DFT results

* HgCdSeTe (11$\bar{2}$0) surface (P3m1), thickness t = 4.5 Å: r2SCAN electron affinity (EA) 3.6 eV
* GaInSbAs (11$\bar{2}$0) surface (P3m1), thickness t = 8.7 Å: SCAN electron affinity (EA) 4.0 eV